Relaxed structures from a DFT study of Be on In's site at the In core of the perfect 60° dislocation in InP (F-43m)

They can include metastable forms and reference structures, such as a clean host or a free molecule. Learned potentials proposed many of the starting structures, and made any amorphous part.

Carriers that the clean core traps (288 In and 288 P atoms, charge +2, net moment 2 μB), relaxed in r2SCAN:
576
Lattice="19.6787 -20.5315 -0.9592 23.5939 20.5315 0.4259 0 0 16.707" pbc="T T T"
P 25.756 -0.47 -0.334
P 23.931 -3.845 -0.054
In 19.066 -2.971 -0.057
P 16.721 -3.878 0.046
In 26.344 -2.987 -0.047
P 21.712 -7.253 0.127
P 29.09 -7.184 0.146
In 24.119 -6.406 0.097
P 31.575 -3.564 0.098
P 21.514 -17.53 0.205
In 23.963 -16.646 0.197
P 24.135 -14.084 0.223
In 26.578 -13.249 0.232
P 26.642 -10.667 0.197
In 21.778 -9.814 0.201
In 29.075 -9.794 0.226
In 16.912 -6.426 0.209
In 31.517 -6.218 0.199
In 16.81 -16.686 0.266
P 16.954 -14.133 0.332
In 19.344 -13.239 0.26
P 19.379 -10.681 0.26
In 14.628 -9.872 0.392
P 14.561 -7.339 0.397
In 12.042 -3.256 0.411
In 34.204 -2.889 0.41
P 12.245 -10.72 0.532
In 9.809 -6.657 0.639
P 42.142 -0.466 0.578
In 37.477 0.435 0.613
P 35.005 -0.414 0.694
P 7.394 -7.347 0.758
P 9.752 -4.158 0.799
P 38.005 2.956 0.767
In 5.351 -2.938 0.923
In 33.449 4.062 0.94
In 35.858 7.294 0.887
P 33.441 6.568 1
P 6.069 -0.444 1.119
In 1.313 0.471 1.094
P 31.092 3.18 1.069
In 31.007 10.665 1.102
In 8.577 0.401 1.18
P 9.222 2.902 1.193
In 28.657 7.343 1.175
P 28.611 9.868 1.205
In 11.794 3.662 1.331
P 11.772 6.284 1.278
P 26.308 6.419 1.306
In 14.195 7.231 1.337
P 14.207 9.839 1.267
P 21.484 9.815 1.345
In 16.647 10.682 1.331
In 23.882 10.692 1.307
P 16.724 13.263 1.331
P 23.947 13.25 1.343
In 26.338 14.149 1.293
In 26.448 3.875 1.361
P 19.117 6.396 1.391
In 21.523 7.255 1.375
In 19.17 14.097 1.367
P 19.398 16.659 1.433
P 26.542 16.703 1.388
In 21.854 17.547 1.433
P 14.904 -0.533 1.539
P 16.861 2.967 1.466
P 24.106 2.959 1.476
In 19.276 3.834 1.486
In 17.274 0.42 1.646
P 22.16 -0.462 1.736
P 29.318 -0.419 1.721
In 24.527 0.428 1.721
In 22.668 -2.987 2.012
In 31.424 0.855 2.022
P 20.282 -3.847 2.052
P 27.678 -3.801 2.076
In 15.505 -3.015 2.104
In 30.12 -2.892 2.124
P 25.374 -7.242 2.197
In 20.492 -6.4 2.21
In 27.796 -6.377 2.216
P 17.939 -17.572 2.346
In 20.352 -16.656 2.3
P 20.523 -14.099 2.343
In 22.936 -13.227 2.312
P 22.991 -10.663 2.291
P 30.276 -10.712 2.33
In 25.412 -9.815 2.278
P 18.111 -7.271 2.299
P 32.729 -7.154 2.311
In 15.809 -13.249 2.431
In 18.191 -9.823 2.354
P 15.815 -10.71 2.466
In 13.366 -6.52 2.495
In 35.202 -6.383 2.457
P 13.231 -3.989 2.495
P 35.391 -3.806 2.506
In 11.047 -9.927 2.636
In 37.909 -2.99 2.567
P 11.012 -7.414 2.708
P 38.571 -0.485 2.696
In 41.021 0.431 2.675
In 34.051 0.681 2.823
In 6.275 -6.455 2.866
In 8.762 -3.188 2.929
In 36.951 3.916 2.869
P 6.366 -3.913 2.992
P 34.558 3.162 3.006
P 37.014 6.443 2.96
In 32.257 7.366 3.104
P 2.451 -0.427 3.173
In 4.906 0.478 3.194
P 5.476 3.001 3.241
In 29.917 4.043 3.171
P 29.867 6.552 3.249
P 32.216 9.88 3.174
P 9.566 -0.75 3.281
In 7.978 3.811 3.273
P 8.103 6.388 3.285
In 27.44 10.72 3.306
In 13.004 10.757 3.34
P 13.147 2.865 3.43
P 15.455 6.386 3.439
In 10.561 7.208 3.352
In 25.114 7.279 3.398
P 17.861 9.818 3.425
P 25.064 9.829 3.389
In 20.283 10.671 3.434
P 27.473 13.26 3.368
In 22.774 14.113 3.439
In 13.613 0.31 3.546
P 27.645 3.009 3.455
In 15.572 3.809 3.525
P 22.734 6.396 3.466
In 17.882 7.247 3.471
P 20.36 13.235 3.452
P 23.002 16.671 3.513
In 25.417 17.59 3.482
P 20.517 2.97 3.592
In 22.9 3.843 3.552
P 18.536 -0.452 3.775
P 25.758 -0.47 3.843
In 20.919 0.43 3.788
In 28.077 0.499 3.772
P 23.933 -3.845 4.124
In 19.054 -2.971 4.117
In 26.346 -2.987 4.13
P 16.703 -3.869 4.222
P 21.712 -7.253 4.305
P 29.089 -7.184 4.322
In 24.119 -6.406 4.274
P 31.574 -3.564 4.275
P 21.517 -17.531 4.382
In 16.809 -16.685 4.443
In 23.967 -16.65 4.374
P 24.136 -14.087 4.4
In 26.578 -13.252 4.41
In 19.344 -13.239 4.437
P 19.38 -10.682 4.437
P 26.642 -10.668 4.374
In 21.778 -9.814 4.378
In 29.074 -9.793 4.404
In 16.91 -6.417 4.385
In 31.517 -6.218 4.376
P 11.46 -0.684 4.398
P 16.953 -14.131 4.51
In 14.629 -9.876 4.564
P 14.563 -7.344 4.565
In 12.071 -3.139 4.607
In 34.202 -2.888 4.587
P 12.244 -10.72 4.708
In 9.819 -6.645 4.816
P 42.152 -0.466 4.755
In 37.474 0.436 4.79
P 7.403 -7.341 4.935
P 35.002 -0.413 4.871
P 38.004 2.956 4.944
P 9.805 -4.148 4.975
In 5.33 -2.939 5.088
In 33.449 4.061 5.117
In 35.858 7.293 5.064
P 31.092 3.179 5.246
P 33.441 6.567 5.177
P 6.014 -0.446 5.291
In 8.5 0.413 5.279
In 1.328 0.468 5.273
In 31.011 10.67 5.278
P 9.205 2.899 5.368
In 28.658 7.346 5.351
P 14.207 9.836 5.443
P 28.614 9.871 5.381
In 11.782 3.634 5.475
In 26.448 3.876 5.538
P 11.771 6.268 5.451
P 26.309 6.42 5.482
In 14.19 7.227 5.509
P 21.483 9.815 5.521
In 16.646 10.681 5.507
In 23.881 10.691 5.483
P 23.943 13.248 5.519
P 16.724 13.262 5.508
In 19.171 14.097 5.544
In 26.334 14.147 5.467
P 16.862 2.967 5.642
P 19.117 6.397 5.568
In 21.524 7.255 5.551
P 19.402 16.658 5.61
P 26.527 16.7 5.56
In 21.858 17.548 5.611
P 14.929 -0.53 5.731
P 24.106 2.959 5.653
In 19.276 3.836 5.662
In 17.291 0.422 5.83
P 22.157 -0.461 5.911
P 29.319 -0.419 5.898
In 24.525 0.428 5.896
P 20.28 -3.846 6.224
In 22.666 -2.987 6.186
In 31.424 0.855 6.203
P 27.678 -3.8 6.254
In 15.516 -3.002 6.304
In 30.12 -2.892 6.302
P 25.374 -7.242 6.374
In 20.491 -6.4 6.387
In 27.796 -6.376 6.394
P 17.939 -17.572 6.522
In 20.352 -16.656 6.476
P 20.523 -14.098 6.52
In 22.936 -13.227 6.488
P 22.991 -10.663 6.468
P 30.276 -10.715 6.505
In 18.191 -9.823 6.529
In 25.411 -9.814 6.454
P 18.11 -7.272 6.472
P 32.728 -7.155 6.487
In 15.808 -13.246 6.609
P 15.813 -10.706 6.644
In 35.201 -6.383 6.633
In 13.372 -6.542 6.666
P 13.25 -4.017 6.655
P 35.39 -3.806 6.682
In 37.908 -2.99 6.742
In 11.045 -9.929 6.813
In 41.021 0.431 6.847
P 11.012 -7.417 6.886
P 38.57 -0.485 6.87
In 6.265 -6.467 7.04
In 34.051 0.681 7.001
In 36.951 3.917 7.046
In 8.728 -3.236 7.079
P 37.014 6.444 7.137
P 6.332 -3.925 7.159
P 34.559 3.163 7.184
In 29.917 4.043 7.347
In 32.257 7.365 7.281
P 9.437 -0.757 7.402
P 2.457 -0.427 7.362
In 4.914 0.477 7.388
P 5.475 3 7.422
P 29.866 6.551 7.426
P 32.214 9.879 7.351
In 7.978 3.804 7.452
P 8.103 6.383 7.464
In 10.561 7.203 7.522
In 27.437 10.715 7.482
In 13.003 10.756 7.516
P 27.465 13.254 7.543
P 13.139 2.916 7.614
P 27.645 3.009 7.631
P 15.457 6.396 7.615
P 22.733 6.396 7.642
In 17.886 7.251 7.647
In 25.113 7.277 7.575
P 17.863 9.821 7.602
P 25.061 9.827 7.565
In 20.285 10.673 7.611
P 20.361 13.236 7.63
In 22.777 14.114 7.617
In 13.688 0.417 7.728
In 15.588 3.826 7.702
In 22.9 3.843 7.729
P 23.007 16.671 7.692
In 25.424 17.59 7.665
P 20.517 2.97 7.769
In 28.075 0.499 7.948
P 18.545 -0.453 7.959
P 25.756 -0.47 8.019
In 20.924 0.431 7.968
P 11.471 -0.854 8.075
P 23.931 -3.845 8.3
In 19.066 -2.971 8.297
In 26.344 -2.987 8.306
P 16.721 -3.878 8.4
P 21.712 -7.253 8.481
P 29.09 -7.184 8.499
In 24.119 -6.406 8.451
P 31.575 -3.564 8.452
P 21.514 -17.53 8.559
In 16.81 -16.686 8.619
In 23.963 -16.646 8.551
P 24.135 -14.084 8.576
In 19.344 -13.239 8.614
In 26.578 -13.249 8.585
P 19.379 -10.681 8.614
P 26.642 -10.667 8.55
In 21.778 -9.814 8.555
In 29.075 -9.794 8.58
In 16.912 -6.426 8.562
In 31.517 -6.218 8.552
P 16.954 -14.133 8.686
In 14.628 -9.872 8.745
P 14.561 -7.339 8.751
In 12.042 -3.256 8.764
In 34.204 -2.888 8.764
P 12.245 -10.72 8.885
P 42.142 -0.466 8.931
In 9.809 -6.657 8.993
P 35.005 -0.414 9.047
In 37.477 0.435 8.967
P 7.394 -7.347 9.111
P 38.005 2.956 9.121
P 9.752 -4.158 9.152
In 35.858 7.294 9.241
In 5.351 -2.938 9.277
In 33.449 4.062 9.294
In 1.313 0.471 9.447
P 31.092 3.18 9.423
P 33.441 6.568 9.353
P 6.069 -0.444 9.473
In 8.577 0.401 9.533
P 9.222 2.902 9.547
In 28.657 7.343 9.528
In 31.007 10.665 9.456
P 11.772 6.284 9.631
P 14.207 9.839 9.62
P 28.611 9.868 9.558
In 26.338 14.149 9.647
In 11.794 3.662 9.684
In 26.448 3.875 9.715
P 19.117 6.396 9.745
P 26.308 6.419 9.659
In 14.195 7.231 9.69
In 21.523 7.255 9.728
P 21.484 9.815 9.698
In 16.647 10.682 9.685
In 23.882 10.692 9.66
P 16.724 13.263 9.684
P 23.947 13.25 9.697
In 19.17 14.097 9.721
P 26.542 16.703 9.741
P 16.861 2.967 9.819
P 24.106 2.959 9.83
In 19.276 3.834 9.839
P 19.398 16.659 9.786
In 21.854 17.547 9.786
P 14.904 -0.533 9.892
In 17.274 0.42 9.999
P 22.16 -0.462 10.09
P 29.318 -0.419 10.074
In 24.527 0.428 10.075
P 20.282 -3.847 10.405
P 27.678 -3.801 10.43
In 22.668 -2.987 10.365
In 31.424 0.855 10.376
In 15.505 -3.015 10.458
In 30.119 -2.892 10.477
P 22.991 -10.663 10.645
In 25.412 -9.815 10.632
P 25.374 -7.242 10.551
In 20.492 -6.4 10.564
In 27.796 -6.377 10.57
P 17.939 -17.572 10.699
In 20.352 -16.656 10.654
P 20.523 -14.099 10.697
In 22.936 -13.227 10.666
P 30.276 -10.712 10.683
In 18.191 -9.823 10.707
P 18.111 -7.271 10.652
P 32.729 -7.154 10.665
In 15.809 -13.249 10.785
P 15.815 -10.71 10.82
In 13.366 -6.52 10.849
In 35.202 -6.383 10.81
P 13.231 -3.989 10.848
P 35.391 -3.806 10.86
In 37.909 -2.99 10.921
In 11.047 -9.927 10.99
P 38.571 -0.485 11.049
In 41.022 0.431 11.028
P 11.012 -7.414 11.061
In 6.275 -6.455 11.219
In 34.051 0.681 11.176
In 36.951 3.916 11.222
P 6.366 -3.913 11.345
In 8.762 -3.188 11.283
P 37.014 6.443 11.314
P 34.558 3.162 11.36
P 2.451 -0.427 11.526
In 4.906 0.478 11.547
In 29.917 4.043 11.524
In 32.257 7.366 11.458
P 32.216 9.88 11.528
P 9.566 -0.75 11.634
P 5.476 3.001 11.595
In 7.978 3.811 11.627
P 8.103 6.388 11.638
P 29.867 6.552 11.603
In 10.561 7.208 11.706
P 25.064 9.829 11.742
In 27.44 10.72 11.659
In 13.004 10.757 11.694
P 27.473 13.26 11.722
P 13.147 2.865 11.783
P 27.645 3.009 11.808
P 15.455 6.386 11.793
P 22.734 6.396 11.819
In 17.882 7.247 11.824
In 25.114 7.279 11.751
P 17.861 9.818 11.778
In 20.283 10.671 11.787
P 20.36 13.235 11.806
In 22.774 14.113 11.792
In 25.417 17.59 11.835
In 13.613 0.31 11.9
P 20.517 2.97 11.946
In 15.572 3.809 11.878
In 22.9 3.843 11.906
P 23.002 16.671 11.866
P 18.536 -0.452 12.128
In 20.919 0.43 12.142
In 28.077 0.499 12.125
P 25.758 -0.47 12.197
P 23.933 -3.845 12.478
In 19.054 -2.971 12.47
In 26.346 -2.987 12.483
In 24.119 -6.406 12.628
P 16.703 -3.869 12.575
P 31.574 -3.564 12.628
P 21.517 -17.531 12.736
In 23.967 -16.65 12.727
P 26.642 -10.668 12.727
In 21.778 -9.814 12.732
P 21.712 -7.253 12.658
P 29.089 -7.184 12.676
In 16.91 -6.417 12.739
In 31.517 -6.218 12.729
In 16.809 -16.685 12.797
P 24.136 -14.087 12.753
In 26.578 -13.252 12.764
In 19.344 -13.239 12.791
P 19.38 -10.682 12.791
In 29.074 -9.793 12.758
P 11.46 -0.684 12.752
P 16.953 -14.131 12.864
In 14.629 -9.876 12.918
P 14.563 -7.344 12.918
In 34.202 -2.888 12.94
In 12.071 -3.139 12.96
P 12.244 -10.72 13.062
P 42.152 -0.466 13.108
In 37.474 0.436 13.143
In 9.819 -6.645 13.169
P 35.002 -0.413 13.224
P 7.403 -7.341 13.289
P 9.805 -4.148 13.329
P 38.004 2.956 13.298
In 5.33 -2.939 13.441
In 35.858 7.293 13.417
In 33.449 4.061 13.47
P 33.441 6.567 13.53
P 6.014 -0.446 13.644
In 8.5 0.413 13.632
In 1.328 0.468 13.626
P 31.092 3.179 13.6
In 31.011 10.67 13.632
P 9.205 2.899 13.722
In 28.658 7.346 13.705
P 28.614 9.871 13.735
In 11.782 3.634 13.829
P 11.771 6.268 13.805
P 26.309 6.42 13.836
P 14.207 9.836 13.796
In 23.881 10.691 13.836
In 26.333 14.147 13.821
In 26.448 3.876 13.891
P 19.117 6.397 13.921
In 14.19 7.227 13.862
In 21.524 7.255 13.905
P 21.483 9.815 13.874
In 16.646 10.681 13.861
P 23.943 13.248 13.873
P 16.724 13.262 13.861
In 19.171 14.097 13.898
P 26.527 16.7 13.914
P 16.862 2.967 13.995
P 24.106 2.959 14.006
In 19.276 3.836 14.016
P 19.402 16.658 13.964
In 21.858 17.548 13.965
P 14.929 -0.53 14.085
In 17.291 0.422 14.183
In 24.525 0.428 14.25
P 22.157 -0.461 14.265
P 29.319 -0.419 14.252
In 22.666 -2.987 14.539
P 20.28 -3.846 14.577
P 27.678 -3.8 14.608
In 31.424 0.855 14.557
P 25.374 -7.242 14.728
In 20.491 -6.4 14.74
In 27.796 -6.376 14.747
In 15.516 -3.002 14.658
In 30.12 -2.892 14.655
In 20.352 -16.656 14.829
In 22.936 -13.227 14.841
P 22.991 -10.663 14.822
In 25.411 -9.814 14.808
P 18.11 -7.272 14.826
P 32.728 -7.155 14.841
P 17.939 -17.572 14.875
P 20.523 -14.098 14.873
P 30.276 -10.715 14.859
In 18.191 -9.823 14.882
In 15.808 -13.246 14.963
P 15.813 -10.706 14.998
In 13.372 -6.542 15.02
In 35.201 -6.383 14.987
P 13.25 -4.017 15.009
P 35.39 -3.806 15.036
In 37.908 -2.99 15.096
In 11.045 -9.929 15.167
P 11.012 -7.417 15.239
P 38.57 -0.485 15.224
In 41.021 0.431 15.201
In 6.265 -6.467 15.393
In 8.728 -3.236 15.432
In 34.051 0.681 15.355
In 36.951 3.917 15.399
P 6.332 -3.925 15.513
P 34.559 3.163 15.537
P 37.014 6.444 15.491
In 32.257 7.365 15.634
P 2.457 -0.427 15.716
In 4.914 0.477 15.741
In 29.917 4.043 15.7
P 32.214 9.879 15.704
P 9.437 -0.757 15.756
P 5.475 3 15.776
In 7.978 3.804 15.806
P 8.103 6.383 15.817
P 29.866 6.551 15.779
In 27.437 10.715 15.835
In 10.561 7.203 15.876
In 25.113 7.277 15.928
P 25.061 9.827 15.918
In 13.003 10.756 15.869
P 27.465 13.254 15.897
P 13.139 2.916 15.967
P 27.645 3.009 15.985
P 15.457 6.396 15.969
P 22.733 6.396 15.996
In 17.886 7.251 16.001
P 17.863 9.821 15.955
In 20.285 10.673 15.964
P 20.361 13.236 15.983
In 22.777 14.114 15.97
P 23.007 16.671 16.046
In 25.424 17.59 16.019
In 13.688 0.417 16.081
P 20.517 2.97 16.122
In 15.588 3.826 16.055
In 22.9 3.843 16.083
P 18.545 -0.453 16.312
In 20.924 0.431 16.322
In 28.075 0.499 16.301
P 11.471 -0.854 16.429
